compound & space group & system & theory & remark & result \\
\hline
CrO$_2$F$_2$ & P2$_1$/c & holes & r2SCAN + SOC & The holes are so heavy that they may hop rather than move in bands, which the calculation assumes & Seebeck coefficient (1e+18 cm⁻³ doping, 900 K) 881 μV K⁻¹; Seebeck coefficient (1e+19 cm⁻³ doping, 900 K) 683 μV K⁻¹; Seebeck coefficient (1e+20 cm⁻³ doping, 900 K) 484 μV K⁻¹; Seebeck coefficient (1e+21 cm⁻³ doping, 900 K) 284 μV K⁻¹ \\
fluorite-type NiSi$_2$ & - & - & r²SCAN & - & main Raman peak position 329 cm-1 \\